Calculated properties

beta-silicon nitride (P63/m), Ti-on-Si substitution, charge -2, spin 1, about Cs symmetry, nucleus: Si with 4 N at 1.63 to 1.76 Å, 3.0 Å from the atom with the most spin, mean of 2 alike by hybrid DFT (HSE06) -> local spin population from Voronoi analysis 0.016 electrons, net s-electron spin within the atom's projector augmented-wave sphere 0.004 electrons, p contribution to the site's PAW-sphere spin magnetisation 0.006 electrons, d-projected spin magnetization within the atom's PAW sphere 0.002 electrons
RuAl(110) slab, initially bare, with I surface coverage of 8.0 atoms per square nanometre, reaction 1/2 I2(g) → I(surface), surface unit cell of 1.00 nm² by r2SCAN+rVV10 (remark: this method missed its lab check; r2SCAN+rVV10's magnetism here may be an artefact) -> coverage-averaged reaction energy, 0 → this coverage -1.87 eV, avg. reaction energy, initial coverage 4.0 nm⁻², final coverage as stated -1.37 eV
C in place of one Si atom 3.0 Å below the Co/Si-terminated CoSi(100) surface, C relaxes off the site by BEEF-vdW on rescaled rev-vdW-DF2 geometries (remark: the same calculation in rev-vdW-DF2 missed its lab check on pure metals) -> segregation energy relative to the equivalent site 4.4 Å below the surface (negative if this site is favored) -0.09 eV
4H-silicon carbide (P63mc), P-on-Si substitution, Wyckoff site 2a, coordination number 4 with C ligands, mean distance 1.88 Å, each chemical potential equal to the energy per atom of the pure element by rev-vdW-DF2 with HSE06 band edges (remark: not checked against measurements) -> defect formation energy at mid-gap 0.87 eV, favoured charge state with the Fermi energy at the middle of the band gap 1 e
B1 magnesium oxide, P-on-O substitution, total magnetization (μB): 0 for q = +5, 1 for q = +4 by DFT (r2SCAN) (remark: it has rearranged away from the named sites; one charge is never the lowest (negative U); an unsure charge correction; such values missed their lab check) -> relaxation energy in charge state +5, from the equilibrium geometry of charge state +4 2.82 eV, relaxation energy in charge state +4, from the equilibrium geometry of charge state +5 2.14 eV
gas-phase dissociative ionization e⁻ + MoCp(NH2) → MoCp + NH2⁺ + 2 e⁻ by B2GP-PLYP-D3(BJ)//ωB97X-D3(BJ) (remark: not checked against measurements) -> thermochemical threshold Eth(0 K) 15.50 eV
step Mo(CO)6* + O* → Mo(CO)5* + CO2* on Mo(110) with a preadsorbed O coverage of 4.6 nm⁻², 1.75 nm² surface supercell by harmonic transition-state theory on optB88-vdW//rev-vdW-DF2 (remark: the same calculation in rev-vdW-DF2 missed its lab check on clean surfaces' barriers; the barrier may be too high, as the path starts above the reactants' lowest state; may be too fast, as any rise to the separated fragments isn't counted) -> lg(kf/s⁻¹) at 200 °C, site-normalised, unit coverages -7.9, lg(kf/s⁻¹) at 300 °C, site-normalised, unit coverages -4.3, lg(kf/s⁻¹) at 400 °C, site-normalised, unit coverages -1.8
formation of VH(SiH3O)Cl3 from VOCl3 and SiH4 via gas-phase addition by ωB97M-V//ωB97X-D3(BJ) (remark: not checked against measurements) -> singlet TS enthalpy relative to isolated reactants (T = 298 K) 105.9 kJ/mol
alpha-alumina, Hf-on-Al substitution, charge -1, atom: O with 3 Al at 1.85 to 1.99 Å and 1 Hf at 2.22 Å, 2.2 Å from the defect by DFT (r2SCAN) -> ground-state Bader charge of O -1.62 e, change in O Bader charge relative to the perfect crystal 0.05 e
bond cleavage in CO2* yielding CO* and O* on the Mo/N-terminated (001) facet of β-phase Mo2N by harmonic transition-state theory on RPBE//rev-vdW-DF2 (remark: the barrier may be too low, as DFT didn't follow the whole path) -> log10 of the forward rate constant in s⁻¹ at 200 °C 6.5, log10 of the forward rate constant in s⁻¹ at 300 °C 7.7, log10 of the forward rate constant in s⁻¹ at 400 °C 8.5, log10 kb (s⁻¹ per site, unit coverages) at 300 °C 5.0, log10 γ at 300 °C, γ = reaction probability per gas-surface collision -0.7
amorphous In-Ga-O with In:Ga = 1:5, Ga atom (neighbours O at 1.95, 1.96, 1.98 and 1.99 Å; H at 1.72 Å; nearest metal Ga at 3.00 Å; 1.72 Å from the defect) at an O vacancy holding one H (charge +1; as H on metal; the missing O was bonded to 3 Ga; nearest metals Ga at 1.9 Å, Ga at 2.1 Å, Ga at 2.3 Å, In at 3.0 Å and Ga at 3.4 Å) by DFT (r2SCAN) (remark: such values missed their lab check; a learned potential made the glass) -> ⁷¹Ga C_Q 16.6 MHz, asymmetry parameter of the nuclear quadrupole interaction 0.70
gas-phase dissociative electron attachment e⁻ + TiEtCl2 → TiEtCl⁻ (rearranged) + Cl by CCSD(T)//ωB97X-D3(BJ) (remark: not checked against measurements; a ground state's spin is unsure) -> thermochemical threshold Eth(0 K) 4.30 eV